Calculated properties

| Compound | System | Functional | Remark | Result |
|---|---|---|---|---|
| chlorinated monoclinic HfO2(-111), with 9.2 Cl per nm² | reaction Hf* + 4 Cl* + 2 PF3(g) → Hf vacancy + HfCl4(PF3)2(g) at a top Hf atom (originally bonded to 4 O and 3 Cl), 1.31 nm² cell | HSE06-D3(BJ)//r2SCAN+rVV10 | not checked against measurements; includes the strain of a crowded layer; may include a rearrangement of the surface | net reaction energy per atom removed 1.32 eV |
| C-substituted cubic BN (F-43m) ([C] = 1.3×10²¹ cm⁻³, 1.56% of N sites) | periodic doping, neutral charge state, lattice vectors held at pristine r2SCAN values, 3m symmetry at the dopant | r2SCAN | not checked against measurements; another form is close in energy, and other methods may prefer it | average first-shell distance around carbon 1.597 Å; d_min(C–NN) 1.557 Å; longest C nearest-neighbor bond length 1.717 Å; off-centre displacement of carbon 0.08 Å; mag. moment/dopant 1 μB; average nearest-neighbor distance of the replaced atom in the undoped crystal 1.563 Å |
| wurtzite zinc monoxide | Mo substitutional on Zn, defect charge +3, spin moment 1 μB, n_def = 1×10²⁰ cm⁻³, scattering by free carriers excluded, direction-averaged | r2SCAN + T-matrix and Boltzmann transport | this method missed its lab check on dopants that give free carriers; the defect's scattering is probably a little low; leaves out scattering by the defect's spin or reorientation | phonon thermal conductivity at 300 K with defect-induced force-constant changes but no mass difference 22.9 W/(m K) |
| reaction Al(C2H5)(CH3O)* → Al(C2H5)* + CH3O* on Al-terminated D0₂₃-ZrAl3(110) | - | optB88-vdW//rev-vdW-DF2 | this method puts whole depositions too far uphill | ΔEr (each adsorbed species calculated separately) 0.18 eV |